Simulation summary

| formula | case | theory | remark | solute binding energy at the most stable site relative to a substitutional site in bulk Cu, negative if bound [eV] |
|---|---|---|---|---|
| F segregated at the Σ9 (221)[1-10] symmetric tilt grain boundary in fcc Cu | Γ = 1/0.77 atoms/nm² | r²SCAN | this method missed its lab check | -0.73 |